Computed values

Crystal; System; Theory; Remark; Result
reaction Co(CH3C(O)CHC(CH2)O)(acac)2* → Co(acac)2* + CH3C(O)CHC(CH2)O* on Si-terminated CoSi2(111); acac: acetylacetonate; harmonic transition-state theory on RPBE//rev-vdW-DF2; no saddle, as the path falls straight to the products; base-10 logarithm of the per-site reverse rate constant in s⁻¹ at 300 °C and unit coverages 7.9
splitting of CuF(g) into atomic copper and atomic fluorine; -; ωB97M-V//ωB97X-D3(BJ); not checked against measurements; dissociation energy at 0 K 4.21 eV
[HfCl(OH)3(H2O)2] species in an aqueous medium; S = 0 state in a distorted octahedral environment; ωB97M-V/SMD//B3LYP-D4 with no outer waters; -; "Hf IAO atomic charge 1.61 e; IAO partial charge on coordinated Cl -0.58 e; mean IAO partial charge on the OH ligands -0.46 e; average net charge per water ligand from IAO population analysis 0.18 e; IAO charge on the most positive H 0.440 e"
clean W(110); TaCl5 adsorbed, supercell area of 1.13 nm²; transition-state theory on optB88-vdW//r2SCAN+rVV10; not checked against measurements; "Arrhenius parameter Ea of molecular desorption at 250 °C 3.82 eV; 150 °C rate constant for desorption as the intact molecule, as log10(k/s⁻¹) -27.9; 250 °C rate constant for desorption as the intact molecule, as log10(k/s⁻¹) -19.2; 350 °C rate constant for desorption as the intact molecule, as log10(k/s⁻¹) -13.3; 450 °C rate constant for desorption as the intact molecule, as log10(k/s⁻¹) -9.1"